Calculated properties

According to mTASK, tetragonal Zr<sub>2</sub>Pd<sub>2</sub>AlSb in I-42d has a theoretical energy band gap of 0.89 eV.

At the M05-2X level, monoclinic GaAl<sub>4</sub>As<sub>2</sub>Sb<sub>3</sub> in Cm shows a theoretical energy band gap of 2.89 eV.

At the hybrid DFT (HSE06) level, the (0 1 0) surface plane of orthorhombic Ta<sub>2</sub>Ni<sub>2</sub>GeSi in Pmc2<sub>1</sub> (7.1 Å slab) shows a theoretical energy band gap of 0.00 eV.

At the hybrid DFT (HSE06) level, the (1 1 0) surface plane of tetragonal La<sub>2</sub>YNi in P4mm (7.4 Å slab) shows a theoretical energy band gap of 0.00 eV.

According to PBEsol+D3(BJ), the (0 1 0) surface plane of monoclinic KCl<sub>2</sub> in C2/m (8.7 Å slab) has a theoretical energy band gap of 2.26 eV.

According to hybrid DFT (HSE06), a (010) film of Y2PtGa2 (about 8 Å thick (on the ordered crystal's own axes), with Ge for the outermost Ga) has a theoretical energy band gap of 0.00 eV.

At the HSEsol level, the (10-10) surface plane of trigonal CdCo<sub>2</sub>F<sub>6</sub> in P-31m (9.0 Å slab) shows a theoretical energy band gap of 3.75 eV.

According to PBE0, triclinic Ag<sub>2</sub>HgGeTe<sub>3</sub>S in P1 has a theoretical energy band gap of 1.46 eV.